DFT results

* FeSi-type RuSi in P213, +0.5% uniaxial strain along [110]: DFT-PBEsol volume 12.9 Å³ per atom
* Mn4Pd3Pt in #139, -3.6% uniaxial strain parallel to [100]: DFT-PBEsol volume 13.8 Å³ per atom